gaseous BiO, name: bismuth monoxide by ωB97M-V//ωB97X-D3(BJ) -> Bi 6p character of the excess-electron orbital in the relaxed anion 76 %, O 2p character of the excess-electron orbital in the relaxed anion 21 %, RMS orbital radius of the additional electron in the relaxed negative ion 2.0 angstrom
Si(100)-(2×1) with one NH<sub>2</sub> and one H coadsorbed on each dimer in a non-alternating arrangement along the row, O atom (in CO; bonded to C; accepting an H bond from N) of reacted CO (turned into CH2NO (with NH2 from the slab, on Si)), surface coverage 0.85 nm⁻² by r2SCAN ΔSCF on r2SCAN+rVV10 geometries (remark: other products may be lower; less sure, as electrons probably drifted into a level that the hole pulls down) -> O 1s BE (vs. E<sub>vac</sub> of the adsorbate-free surface, one-point calibration to experiment) 534.96 eV
Mo_4/θ-TaN(0001)-Ta (clean surface, Ta-terminated), lowest-energy structure lying parallel to the surface by PBEsol -> shortest Mo-Mo bond length in the cluster 2.38 angstrom, distance to the nearest surface Ta atom 2.58 angstrom, net Bader charge of the cluster -1.05 e, m<sub>s</sub> of the cluster (Hirshfeld, net) 0.0 μ_B, metal–support adhesion energy of the whole cluster, with the free cluster held in its adsorbed shape (positive if bound) 15.58 eV
β-phase Si<sub>3</sub>N<sub>4</sub>(0001) covered by 6.0 OH and 6.0 NH per nm², tetrakis(dimethylamido)hafnium adsorbed, A = 1.50 nm² per cell by transition-state theory on rev-vdW-DF2//r2SCAN+rVV10 (remark: not checked against measurements; the slab has a lower form) -> log10 of the molecular desorption rate constant in s⁻¹ at 150 °C 11.4
gas-phase dissociative ionization e⁻ + Si(NMe2)(OH) → Si(NMe2) + OH⁺ + 2 e⁻ by PBE0-D3(BJ)//ωB97X-D3(BJ) (remark: not checked against measurements) -> thermochemical onset at 0 K 17.90 eV
face-centered cubic Pt, interstitial fluorine diffusion, path: the lowest for long-range travel by RPBE (remark: the same calculation in PBEsol missed its lab check) -> activation volume for migration (positive when the barrier increases with pressure) 1.0 Å³, minimum ∂E<sub>m</sub>/∂ε<sub>biax</sub> over orientations, (111) plane, tensile strain positive -96 meV/%, highest slope of migration energy vs. tensile biaxial strain in the (111) plane among hop orientations 74 meV/%, minimum strain derivative of the migration barrier over orientations, uniaxial stress along [100] (tensile strain positive) -9 meV/%, upper limit over orientations of the slope of hopping barrier versus tensile strain, uniaxial loading along [100] 10 meV/%
am-Ga<sub>2</sub>O<sub>3</sub>, Ga atom (neighbours O at 1.83, 1.84, 1.86 and 1.86 Å; nearest metal Ga at 2.93 Å; 4.06 Å from the defect) at an O vacancy (charge +1; the missing O was bonded to 3 Ga; nearest metals Ga at 1.9 Å, Ga at 2.4 Å, Ga at 3.0 Å, Ga at 3.2 Å and Ga at 3.7 Å) by LAK on r2SCAN geometries (remark: a learned potential made the glass; this form is never the stable one in HSE06) -> atomic s spin population ρ<sub>s</sub> in the PAW sphere 0.002 electrons, p contribution to the atom's net spin in its projector augmented-wave (PAW) sphere 0.002 electrons, n<sub>d</sub>↑ − n<sub>d</sub>↓ in the atom's PAW sphere 0.001 electrons
the reaction cyclo[C(CH2CH3)CH2CH2CH2CH2CH2]* → cyclo[C(CH2CH3)CH2CH2CH2CH2CH]* + H* on Mo(111) by RPBE//rev-vdW-DF2 -> forward activation barrier from the adsorbed reactant 0.41 eV
Al–N bond cleavage by aqueous H<sub>3</sub>PO<sub>4</sub> in [Al(OH)<sub>3</sub>–NH<sub>2</sub>]⁻ (a cluster model of AlN in alkaline solution), explicit solvation by 3 further H2O, 1 mol dm⁻³ etchant, mechanism in which the metal first coordinates the new ligand by ωB97M-V/SMD//B3LYP-D4 (remark: this method missed its lab check; the metal has fewer neighbors than in many solids, so may react far more easily than its film; the metal may hold too few waters; ωB97M-V's barriers on metals are below measured ones) -> effective activation Gibbs energy at 25 °C (maximum rise above the lowest preceding minimum, reactants included) 22.0 kJ mol⁻¹, lg(k/s⁻¹) per bond from Eyring theory at 25 °C and c(etchant) = 1 mol/L 8.9
La-doped tetragonal (P42/nmc) ZrO<sub>2</sub> with La on 6.25% of cation sites and compensating vacancies on 1.56% of O sites, on a (111) polar-phase template at +1% epitaxial strain, in its own energetically favored orientation, one Zr<sub>30</sub>La<sub>2</sub>O<sub>63</sub> quasirandom configuration by r2SCAN+rVV10 (remark: this method missed its lab check) -> one third of the trace of the static dielectric tensor at fixed strain 46.4, static ε<sub>zz</sub> at fixed strain, z along the film normal and the fourfold axis at about 55° to z 37.3, ε<sub>min</sub>^S (static, smallest principal value) 21.2, median principal value of the static relative permittivity tensor, constant strain 47.5, largest principal static dielectric constant at fixed strain 70.5
Al<sub>3</sub>Ta (space group No. 139), 0.2 at% Ta above stoichiometry, D0_22 (tI8) polymorph by PBEsol + transition-state theory with r2SCAN vibrations (remark: the same calculation in r2SCAN missed its lab check on diffusion in compounds; a lower path may exist) -> Arrhenius activation energy of the basal-plane mass-transport diffusion coefficient of Ta (not the tracer coefficient) at 300 °C 2.40 eV, base-10 logarithm of the in-plane (basal) diffusion coefficient of Ta for net transport rather than tracer motion, in cm²/s, at 100 °C -36.9, base-10 logarithm of the in-plane (basal) diffusion coefficient of Ta for net transport rather than tracer motion, in cm²/s, at 300 °C -25.6, base-10 logarithm of the in-plane (basal) diffusion coefficient of Ta for net transport rather than tracer motion, in cm²/s, at 400 °C -22.5
amorphous 3:1:1 indium-gallium-zinc oxide, In atom (neighbours O at 2.12, 2.30, 2.30, 2.35 and 2.35 Å; H at 1.74 Å; nearest metal In at 3.01 Å; 1.74 Å from the defect) at interstitial H (charge -1; as H on metal; nearest metals In at 1.7 Å, In at 2.1 Å, In at 3.1 Å, In at 3.5 Å and Ga at 4.0 Å) by HSE06 on r2SCAN geometries (remark: such values missed their lab check, which had only other elements; a learned potential made the glass; usually not the lowest form at this charge; includes a lasting rearrangement of the glass) -> C_Q (e²qQ/h) of ¹¹⁵In -452 MHz, quadrupolar asymmetry 0.29
amorphous SiO<sub>2</sub> with a surface OH density of 4.1 nm⁻², band of the bend of OH bonded to Si (mixed with the Si-O stretch of OH bonded to Si; motion of the slab's own bonds; the higher in wavenumber of 2 such; one mode per cell) at the reacting site before the step O-H* + SiCl4 → O-SiCl3* + HCl, in-plane cell area of 1.5 nm² by rev-vdW-DF2 (remark: such values missed their lab check in r2SCAN+rVV10; one small patch, and a learned potential made the glass; less sure, as it couples to atoms that were held) -> ω<sub>harm</sub> 852 cm⁻¹
Si<sub>46</sub>N<sub>32</sub>C<sub>26</sub>H<sub>28</sub> model of a-SiCN:H at 21 at% H, reaction Si-H + H2O → Si-OH + H2 of one molecule with one Si-H bond, at one 1.46 Å bond picked as typical, with the attacked Si bonded to 1 H and 3 N, and the leaving H to 1 Si, before the molecule comes by r2SCAN+rVV10 (remark: the glass is a bond-switching model) -> net atomic charge on the attacked Si (Bader) 2.98 e, partial charge (Bader) on the leaving H -0.67 e
clean RuAl(110), surface Ru atom (bonded to 6 Al and 4 Ru, and to Sn of the adsorbate; level with the adsorbate-free surface's top heavy atom) beside reacted SnCl4 (split into Cl2Sn (on Ru) and 2 × Cl (on Al and Ru)), surface coverage 1.00 nm⁻² by PBEsol ΔSCF on r2SCAN+rVV10 geometries (remark: its lab check passed, but had no case like this; other products may be lower) -> Ru 3d5/2 binding energy shift relative to the substrate peak 0.13 eV
amorphous 5:1:6 indium-gallium-zinc oxide, O atom (bonded to 2 In and 2 Zn; 3.71 Å from the defect) at interstitial H (charge -1; as a hydroxyl; nearest metals In at 2.2 Å, Zn at 2.4 Å, Zn at 2.5 Å, In at 2.5 Å and In at 2.9 Å) by HSE06 on r2SCAN geometries (remark: such values missed their lab check; a learned potential made the glass; metals trap two of the electrons, and in HSE06 such forms are almost never as stable as charge +1; includes a lasting rearrangement of the glass) -> ¹⁷O quadrupolar coupling constant C_Q 2.56 MHz
gas-phase dissociative ionization e⁻ + Si(iBu)Cl2 → Si(iBu)Cl + Cl⁺ + 2 e⁻ by CCSD(T)//ωB97X-D3(BJ) (remark: not checked against measurements) -> thermochemical onset at 0 K 16.23 eV
free pair of neutral technetium and bismuth atoms, lowest-lying state found, measured from the free-atom dissociation limit by scalar-relativistic ωB97M-V (remark: not checked against measurements) -> V(r = 0.4 Å) 8057.1 eV, V(r = 0.45 Å) 5634.1 eV, V(r = 0.5 Å) 4057.1 eV, V(r = 0.6 Å) 2259.0 eV, V(r = 0.7 Å) 1313.7 eV, V(r = 0.8 Å) 780.1 eV
decomposition SiCl<sub>2</sub>N(CH<sub>3</sub>)<sub>2</sub>* → SiClN(CH<sub>3</sub>)<sub>2</sub>* + Cl* over MnP-structured RhSi (011), Si termination, axes b < a < c by rev-vdW-DF2 -> transition-state Si–Cl bond length for the bond being broken 2.55 angstrom, magnitude of the imaginary vibrational wavenumber at the saddle point, slab kept rigid 126 cm⁻¹, total net Bader charge of the adsorbed species in the TS geometry -0.30 e, zero-point energy correction to the forward activation energy -0.03 eV
zinc-blende InP (space group F-43m), Li migration by the interstitial mechanism, path: the lowest for long-range travel, charge +1 by r2SCAN (remark: this method missed its lab check) -> activation energy for migration under hydrostatic strain, volume change -1.5% 0.630 eV, activation energy for migration under hydrostatic strain, volume change +1.5% 0.613 eV, migration energy at -2% biaxial strain in the (001) plane for the most favorable orientation 0.625 eV, migration energy at +2% biaxial strain in the (001) plane for the most favorable orientation 0.604 eV, activation energy for migration in the most favorable orientation, uniaxially stressed along [110] to -1% strain 0.616 eV, activation energy for migration in the most favorable orientation, uniaxially stressed along [110] to +1% strain 0.613 eV
gaseous SiH2(OMe2), name: (dimethyl ether)dihydridosilicon by ωB97X-D3(BJ) -> vibrational zero-point energy 2.670 eV
ZnInGaO<sub>4</sub> (space group No. 160), calcium on the gallium site (CaGa) by DD-RSH-CAM (remark: a lower state may be missing; the host's gap may be too wide; this method missed its lab check) -> (1-/0) charge transition level above the VBM 1.89 eV, (1-/0) charge transition level below the CBM 2.57 eV
otherwise hydrogen-terminated Ge(110) surface, band of the Si-H stretch of SiH2 bonded to C and Ge (2 modes per cell) at the reacting site after the step SiH3CH3(g) → SiH2CH3* + H* (at two bonded surface atoms (bare Ge and bare Ge)), in-plane cell area of 1.4 nm² by PBEsol (remark: the product may have lower forms) -> ω<sub>harm</sub> (intensity-weighted mean) 2117 cm⁻¹
alpha-SnO (space group No. 129), platinum in an interstitial position (Pt<sub>i</sub>) by DD-RSH-CAM -> shortest Pt–Sn bond length, q = 0 2.48 angstrom